HSE06 on r²SCAN+rVV10 geometries predicts that a free-standing HfO₂ slab (parent phase: polar orthorhombic Pca21, orientation: (101), cation layers: 6) (polar c axis, 36 Å² surface cell with 3 H₂O adsorbed per face and 1 H⁺ moved from the P+ face to the P− face) (remark: not checked against measurements; the bare film is only metastable; sensitive to the arrangement of H) has an IE shift vs. bare film (from bulk Ev, avg. of both faces) of -1.25 eV.

r²SCAN+rVV10 gives a free-standing ZrO₂ slab (parent phase: polar orthorhombic Pca21, orientation: (010), cation layers: 6) (polar axis along c, 1 H₂O adsorbed on each surface per 27 Å² cell) (remark: not checked against measurements; the bare film is only metastable; sensitive to the arrangement of H) an IE shift vs. bare film (from bulk Ev, avg. of both faces) of -0.74 eV.

one-shot HSE06 on r²SCAN+rVV10 orbitals and geometries predicts that a free-standing Hf₀.₅Zr₀.₅O₂ slab (parent phase: monoclinic P21/c, orientation: (-111), cation layers: 6) (interleaved Hf and Zr planes, top and bottom surfaces each with 2 H₂O adsorbed per 44 Å² cell) (remark: not checked against measurements; sensitive to the arrangement of H) has an IE shift vs. bare film (from bulk Ev, avg. of both faces) of -0.63 eV.